First-principles data

* Cr adatom on freestanding pristine 1H-MoS₂ monolayer, biaxially stretched by 4%: RPBE on r²SCAN+rVV10 geometries (remark: the same calculation in r2SCAN+rVV10 missed its lab check) binding energy (at its deepest site, against the free atom, positive if bound) 1.19 eV, energy relative to the free atom (at the transition state for passing through) 0.39 eV
* gas-phase protolysis Co(EtCp)2 + HI → Co(EtCp)I + EtCpH, EtCpH: 1-ethylcyclopentadiene: r²SCAN-D4//ωB97X-D3(BJ) (remark: the same calculation in ωB97M-V missed its lab check on activation energies) transition-state enthalpy at 298 K (relative to the separated reactants, doublet path, step 1 of 2) 9.8 kJ/mol
* cubic yttria (space group No. 206), chlorine-on-oxygen substitution, total magnetic moment 1 μB for q = 0 and 2 μB for q = -1: r2SCAN (remark: the host also self-traps holes; such energies were too low in their lab check) vertical emission energy if radiative (hole capture at charge -1) 3.20 eV
* hexagonal boron nitride, silicon-on-boron substitution, total magnetic moment 0 μB for q = +1 and 1 μB for q = 0: HISS (remark: from an extrapolated curve; such values missed their lab check) relaxation energy (charge 0, from the geometry of charge +1) 2.63 eV
* non-crystalline In–Ga–Zn oxide with [In]:[Ga]:[Zn] = 5:1:6, In atom (bonded to 5 O; 3.58 Å from the defect) at two interstitial H from a split H2 (charge 0; as one H on metal and a hydroxyl; the metals nearest to either H are Zn at 1.7 Å, Zn at 1.8 Å, In at 2.7 Å, Zn at 2.7 Å and Zn at 2.7 Å): r2SCAN (remark: such values missed their lab check, which had only other elements; a learned potential made the glass) quadrupole coupling C_Q of ¹¹⁵In -125 MHz, field-gradient asymmetry η 0.49
* bare Ru(0001), band of the antisymmetric C-H stretch of CH3 bonded to C (4 modes per cell) at the reacting site before the step ZnEt* → Zn* + Et* (earlier: ZnEt2 dissociates at its bond to Et), 1.0 nm² cell: r²SCAN+rVV10 (remark: not checked against measurements) infrared intensity (per cell, field normal to the surface) 24 km/mol
* gas-phase abstraction WH2Cp2 + F → WHCp2 + HF: ωB97M-V//ωB97X-D3(BJ) (remark: this method missed its lab check on transition metals' reaction enthalpies; strong spin-orbit coupling is left out) reaction enthalpy at 298 K -257.8 kJ/mol, Gibbs energy of reaction at 100 °C and 1 bar -267.1 kJ/mol, Gibbs energy of reaction at 200 °C and 1 bar -269.3 kJ/mol, Gibbs energy of reaction at 300 °C and 1 bar -271.5 kJ/mol, Gibbs energy of reaction at 400 °C and 1 bar -273.6 kJ/mol
* OH-covered a-InGaZnO₄ with 6.9 OH sites per nm², reaction O-H* + InMe2(dmp) → O-InMe(dmp)* + CH4 (first ligand exchange; dmp = 3-dimethylaminopropyl), periodic cell with a 1.16 nm² cross section: RPBE//r²SCAN+rVV10 (remark: not checked against measurements; a bond of the adsorbed molecule has already changed; includes a rearrangement of the surface; one patch of a glass that a learned potential made) adsorption energy before reaction (negative if bound) 0.27 eV
* the first transition state in the aqueous cleavage of the Ge-N bond of GeF3-NHGe(OH)3 (a cluster model of the oxidised surface of a nitride of Ge) by H2O2 (keeping its O-O bond), 3 further explicit waters, etchant at 1 mol/L, associative path; at this point: Ge-O forms: B3LYP-D4/C-PCM Ge-N distance (bond to the leaving group) 1.793 Å, magnitude of the imaginary frequency 61 cm-1, Ge-O distance (forming bond) 3.296 Å, angle between the forming bond and the bond to the leaving group 64 degrees
* an extra Pt atom in amorphous MoN, relaxed from the largest voids, mean over sites: r2SCAN (remark: this method missed its lab check; a learned potential made the glass; an estimate, as the glass settled further at some sites; other atoms move most in some hops; single hops understate the barrier to diffusion) solution energy at the easiest hop's saddle (against bulk Pt) 2.19 eV
* intergranular diffusion of P along the Σ5 (001) twist grain boundary of fcc Rh: r2SCAN (remark: this method missed its lab check) segregation energy from its most stable site in bulk Rh (negative if bound) -1.27 eV
* gas-phase conversion of Ta(NH₂)I₄ to Ta(NH₂)₂I₃ via protonolysis by NH₃ with release of HI: CCSD(T)//ωB97X-D3(BJ) (remark: the same calculation in ωB97M-V missed its lab check on transition metals' reaction enthalpies) reaction enthalpy at 298 K 30.8 kJ/mol
* wurtzite gallium(III) nitride, boron-on-gallium substitution complexed with a sulfur-on-nitrogen substitution, charge +1, Cs symmetry, local vibrational mode: the 2nd highest of 8: r2SCAN share of the mode's kinetic energy (on the defect's B) 0.53, share of the mode's kinetic energy (on an N 1.59 Å from the defect's B, the higher in share of 2 such) 0.11, share of the mode's kinetic energy (on an N 1.59 Å from the defect's B, the lower in share of 2 such) 0.10, share of the mode's kinetic energy (on an N 1.60 Å from the defect's B) 0.06, angle of the motion from the c axis (for the defect's B) 22 degrees
* HfO₂ on (001) silicon, Hf atom (bonded to 5 O at 1.98 to 2.19 Å; 2.1 Å from the defect's centre; 3.0 Å into the amorphous HfO2 from the interface) at an O vacancy (charge +1; spin moment 1 μB; 3.2 Å into the amorphous HfO2 from the interface) in a stack: HSE06 (remark: one small model of the interface) intrinsic-atomic-orbital (IAO) charge of Hf (ground state) 1.41 e
* reaction Ir(CH2CHCHCH2)(Cp)* → Ir(CH2CHCHCH2)* + (Cp)* on Ir(211) precovered with 7.7 NH per nm², simulation cell of 1.82 nm² in the surface plane: harmonic transition-state theory on r²SCAN+rVV10//rev-vdW-DF2 (remark: the same calculation in rev-vdW-DF2 missed its lab check on clean surfaces' barriers; may be too fast, as any rise to the separated fragments isn't counted) log10 of the forward rate constant in s⁻¹ (200 °C) 2.2, log10 of the forward rate constant in s⁻¹ (300 °C) 3.9, log10 of the forward rate constant in s⁻¹ (400 °C) 5.1
* free-standing (110)-cut membrane of rutile-structured TiO₂ (P42/mnm) comprising 6 cationic layers, bare 2×1 supercell of 38 Å² with 2 In substituting for Ti and 1 O vacancy, dopants in cation layer 2 from the surface: r²SCAN+rVV10 (remark: this method missed its lab check) segregation energy from the film's middle (negative if favorable) -0.161 eV per In
* zinc-blende ZnS (space group F-43m), interstitial Mo: HSE06 distance from the Mo atom to its nearest neighbour, S (charge +3) 2.58 Å, distance from the Mo atom to its nearest neighbour, Zn (charge +2) 2.56 Å, distance from the Mo atom to its nearest neighbour, Zn (charge +1) 2.53 Å, distance from the Mo atom to its nearest neighbour, Zn (charge 0) 2.52 Å
* Si(001)/Si₄O₅N₂ interface, Si dangling bond (backed by three Si, a model of the Pb1 centre) with Al in place of the Si near the interface, 1.1 Å from interface 2 on the Si side: r2SCAN (remark: one site in one model; shallow levels aren't counted) stable charge with the Fermi level at the VBM of Si 2 e, stable charge with the Fermi level at the CBM of Si 0.00 e
* titanium aluminide (space group No. 123), free-standing [110] nanowire (d = 0.93 nm), indexed to the four-atom unit cell, 12 atoms per translational repeat, i.e. Al₆Ti₆: r2SCAN (remark: this method missed its lab check on elements' work functions; magnetic here, unlike the bulk, perhaps spuriously) work function 4.09 eV
* HfO2 (space group Pca21), Sc on Hf's site next to Si on Hf's site, charge 0, spin 1/2, about C1 symmetry, nucleus: Sc with 7 O at 2.03 to 2.57 Å, part of the defect, 2.57 Å from the atom with the most spin: r²SCAN on HSE06 geometries (remark: a lower, rearranged state exists; the electron may be partly the host's own) net spin on the atom (in its Voronoi cell) -0.002 electrons
* Si dangling bond back-bonded to three Si atoms near the HfSiO₄/Si(001) interface, 0.6 Å into the Si from interface 1, the upper (001) face of Si against HfSiO4, total charge 0, reaction: among the atoms of Si• + HCl, a step that breaks Cl-H and forms Si-H: LC-ωPBE (remark: one path at one site in one model; not checked against measurements) energy of the initial state relative to the neutral dangling bond alone and HCl in the gas 0.74 eV
* fcc copper (111) junction containing 15.1 oxygen atoms per square nanometre at the interface, lower layer first, close-packed directions parallel, aligned electrodes: LAK + Landauer transport (remark: the same calculation in r2SCAN missed its lab check on sharp joins of pure metals; an idealized interface) specific resistance 2.35 fΩ m², mean electron reflection probability 72.4 %, Landauer conductance per area 0.3085 ×10¹⁵ S/m²
* α-quartz silicon dioxide (space group No. 154), sulfur-on-oxygen substitution complexed with a missing silicon atom, charge -1, spin 1/2, about C1 symmetry, nucleus: O with 2 Si at 1.60 to 1.83 Å, 2.77 Å from the atom with the most spin: HSE06 (remark: this charge is never the stable one) isotropic ¹⁷O hyperfine coupling a -4.56 MHz, axial ¹⁷O hyperfine coupling b (A∥ = a + 2b) -2.06 MHz, quadrupole coupling eQVzz/h of ¹⁷O -6.51 MHz, field-gradient asymmetry η 0.17, net spin on the atom (in its Voronoi cell) 0.014 electrons, net s spin on the atom (in its PAW sphere) 0.001 electrons
* zinc-blende gallium antimonide, aluminum interstitial defect, q = +1, without phonon-carrier scattering: r²SCAN + T-matrix and Boltzmann transport (remark: this method missed its lab check on dopants that give free carriers; the defect's scattering is probably a little low) threshold defect concentration (lowering the lattice thermal conductivity at 300 K by 10%) 9.2e+18 cm⁻³, threshold defect concentration (lowering the lattice thermal conductivity at 300 K by 50%) 1.5e+20 cm⁻³
* Ta₅N₆ (space group No. 193), oxygen interstitial defect, in equilibrium with O₂ at 1 bar, compound phases excluded: RPBE on rescaled r²SCAN geometries (remark: not checked against measurements; the real crystal is probably full of vacancies, unlike this ideal one) log10 of the solubility in O atoms per host atom (100 °C) -21.2, log10 of the solubility in O atoms per host atom (400 °C) -14.1, log10 of the solubility in O atoms per host atom (800 °C) -10.7
* 4H-silicon carbide (space group No. 186), silicon-on-carbon antisite complexed with a silicon-on-carbon antisite, ground-state structure at each charge state q: DD-r²SCAN (remark: not checked against measurements) lowest principal value of the elastic dipole (positive if it expands the crystal) (charge +1, Fermi level at the valence band top) 29.0 eV, middle principal value of the elastic dipole (positive if it expands the crystal) (charge +1, Fermi level at the valence band top) 47.9 eV, highest principal value of the elastic dipole (positive if it expands the crystal) (charge +1, Fermi level at the valence band top) 50.4 eV
* the reaction Co(CH2CHCH2)(CO)3* → Co(CH2CHCH2)(CO)2* + CO* on Co/Si-terminated CoSi2(110): harmonic transition-state theory on optB88-vdW//rev-vdW-DF2 (remark: the same calculation in rev-vdW-DF2 missed its lab check on barriers; an adsorbed state has a lower form, perhaps behind a barrier; DFT didn't follow the whole path) log10 of the forward rate constant in s⁻¹ (200 °C) 10.1, log10 of the forward rate constant in s⁻¹ (300 °C) 10.4, log10 of the forward rate constant in s⁻¹ (400 °C) 10.6
* pristine (1̄11) facet of m-ZrO₂, surface O atom (bonded to 2 Zr, and to Si of the adsorbate; level with the adsorbate-free surface's top heavy atom) beside intact adsorbed trisilylamine, surface coverage 0.75 nm⁻²: r²SCAN ΔSCF on r²SCAN+rVV10 geometries (remark: its lab check passed, but had no case like this; at best metastable, as a reacted form is lower) core-level O 1s binding energy (from the vacuum level of the adsorbate-free surface, calibrated to one measured line) 535.14 eV, core-level O 1s binding-energy shift (relative to the substrate's own line) -0.01 eV, initial-state part of the O 1s shift (relative to the substrate's own line) -0.49 eV, final-state (screening) part of the O 1s shift (relative to the substrate's own line) 0.48 eV
* 3C-SiC (space group F-43m) doped with 1.8×10²¹ cm⁻³ In occupying 3.7% of the C sites, non-SOC calculation, ordered array of neutral impurities, host at its undoped r2SCAN lattice constants: HSE06 on r²SCAN geometries (remark: this method missed its lab check; dopant states pin the Fermi level, so the carrier count is an estimate) Fermi level above the valence band edge 2.565 eV
* the reaction AlH(Cp)* → Al(Cp)* + H* on Al/Cu-terminated θ-CuAl2(101): harmonic transition-state theory on r²SCAN+rVV10//rev-vdW-DF2 (remark: the same calculation in rev-vdW-DF2 missed its lab check on barriers; no saddle, as the path falls straight to the products) log10 of the forward rate constant in s⁻¹ (200 °C) 12.3, log10 of the forward rate constant in s⁻¹ (300 °C) 12.4, log10 of the forward rate constant in s⁻¹ (400 °C) 12.5, log10 of the backward rate constant in s⁻¹ (300 °C, per site at unit coverages) 9.8
* amorphous Ga-Zn oxide (Ga:Zn = 1:1), O atom (bonded to 2 Ga and 1 Zn; 3.49 Å from the defect) at an O vacancy holding one H (charge +1; as H on metal; the missing O was bonded to 1 Ga and 2 Zn; nearest metals Zn at 1.7 Å, Zn at 2.0 Å, Ga at 2.9 Å, Ga at 3.0 Å and Ga at 3.4 Å): r2SCAN (remark: not checked against measurements; a learned potential made the glass; without the cell's charged background, about 0.2 eV higher per unit of positive charge; with the core hole its sign may differ) initial-state O 1s binding-energy shift (relative to its element's mean in the defect-free film) 0.60 eV, initial-state O 1s binding-energy shift (relative to the same atom without the defect) 0.17 eV
* the reaction Hf(CH3)2Cp2(g) + SiH3N(CH3)2(g) → HfSi(s) + 2 CpH(g) + HN(CH3)2(g) + 1/2 C2H4(g) + CH4(g): optB88-vdW//rev-vdW-DF2 (remark: this method missed its lab check, putting depositions too far uphill) electronic reaction energy 0.99 eV, reaction free energy with each gas at 1 bar (200 °C) -0.51 eV, reaction free energy with each gas at 1 bar (300 °C) -0.85 eV, reaction free energy with each gas at 1 bar (400 °C) -1.17 eV